Simulation summary

We ran LAK ΔSCF on r²SCAN geometries on an N atom (bonded to 1 B at 1.44 Å and 5 Ti at 2.12 to 2.43 Å; bonded to the added B; in the electrode's outer plane) at interstitial B (1.2 Å outside the electrode's outer plane) in a stack of monoclinic ZrO$_2$(010) slab contacted on both sides by TiN(001), with a surplus of 5.5 O atoms nm⁻² (remark: atoms' shifts narrowly missed their lab check; one small model of the interface; includes a wider rearrangement of the stack) and found that its E$_B$(N 1s, with defect) − E$_B$(N 1s, same atom without defect) is 0.95 eV.